the reactant complex of the gas-phase oxidative addition Ru(acac)2(CO) + N2H4 → Ru(acac)2(NH2)2(CO), singlet; acac: acetylacetonate by PW6B95-D3(BJ)//ωB97X-D3(BJ) (remark: not checked against measurements) -> enthalpy at 298 K relative to the separated reactants -129.4 kJ/mol
MgZn3Se4 (P-43m), interstitial Ru, an ordered alloy, in the growth that favours it most, with chemical potentials relative to the elements of 0 eV for Ru by r²SCAN with HSE06 band edges (remark: a lower state may be missing; an unsure finite-size correction; not checked against measurements) -> formation energy with Fermi level at valence band top (charge +3) 1.24 eV
otherwise bare GaN(10-10), reaction Al(CH3)2* + H* → AlCH3* + CH4(g) (elimination from an adsorbed fragment; the group's CH3 leaves with the other site's H) at two bonded surface atoms (Ga-H and N-Al(CH3)2), periodic surface cell, 1.32 nm² by ωB97M-V//r²SCAN+rVV10 (remark: not checked against measurements; the initial surface has a lower form; the surface rearranged as it relaxed) -> reaction energy (to the separated products) 1.21 eV, reaction energy (to the adsorbed products, before desorption) 0.86 eV
diamond (carbon), (Be_C + Mg_C) complex, charge -1, spin 1/2, about Cs symmetry, nucleus: C with 4 C at 1.53 to 1.55 Å, 2.38 Å from the atom with the most spin, mean of 2 alike by HSE06 hybrid DFT -> principal ¹³C hyperfine value (smallest in size) 22.4 MHz, principal ¹³C hyperfine value (middle in size) 22.7 MHz, principal ¹³C hyperfine value (largest in size) 36.7 MHz, core-polarization part of the isotropic ¹³C hyperfine coupling -4.47 MHz
adsorbed antimony cluster of 3 atoms on clean TaC(100), most stable of the structures adsorbed flat by r²SCAN+rVV10 -> shortest Sb-Sb distance within the cluster 3.47 Å, shortest distance to a surface C atom 2.16 Å, net Bader charge on the cluster -0.01 e, net Hirshfeld spin moment on the cluster 0.0 μB, adhesion energy against the free cluster frozen in this shape (positive if bound) 7.70 eV
Si0.5Ge0.5(100)-(2×1), with one Cl on each dimer atom, etch step (*Ge)GeCl3 + *Ge-Cl → *Ge + *Ge + GeCl4(g) (GeCl4 leaving, with a neighbour's Cl; once the site has reacted with 2 Cl2), at a site where one Ge atom starts bonded to Cl at 2.17, Cl at 2.17, Cl at 2.18, Ge at 2.57 Å, 1.22 nm² cell by transition-state theory on HSE06-D3(BJ)//r²SCAN+rVV10 (remark: r2SCAN+rVV10 missed its lab check on barriers; a lower path may exist; includes the strain of a crowded layer; one random arrangement of the alloy) -> log10 of the rate constant of crossing the barrier in s⁻¹ (from an intermediate, 25 °C) 1.5, log10 of the rate constant of crossing the barrier in s⁻¹ (from an intermediate, 250 °C) 6.3, log10 of the rate constant of crossing the barrier in s⁻¹ (from an intermediate, 600 °C) 8.9
the reaction ZrBr4* + AlI3* → AlBrI3* + ZrBr3* on Al-terminated D023-ZrAl3(110) by harmonic transition-state theory on r²SCAN+rVV10//rev-vdW-DF2 (remark: the same calculation in rev-vdW-DF2 missed its lab check on barriers; further bonds break past the saddle) -> log10 of the forward rate constant in s⁻¹ (200 °C, per site at unit coverages) -5.8, log10 of the forward rate constant in s⁻¹ (300 °C, per site at unit coverages) -2.4, log10 of the forward rate constant in s⁻¹ (400 °C, per site at unit coverages) -0.1, log10 of the backward rate constant in s⁻¹ (300 °C, per site at unit coverages) 11.1
amorphous In-Zn mixed oxide with a molar In-to-Zn ratio of 1:5, O atom (bonded to 1 In and 3 Zn; to 2 In and 2 Zn without the defect; 2.79 Å from the defect) at an O vacancy with one H 4.0 Å away (charge -1; as H on metal; the missing O was bonded to 4 Zn; the metals nearest to the vacant site are In at 1.9 Å, Zn at 2.0 Å, Zn at 2.0 Å, Zn at 2.0 Å and In at 3.2 Å) by r2SCAN meta-GGA (remark: such values missed their lab check; a learned potential made the glass; it may ionize in a larger cell; metals trap two of the electrons, and in HSE06 such forms are almost never as stable as charge +1) -> quadrupole coupling C_Q of ¹⁷O -2.78 MHz, field-gradient asymmetry η 0.30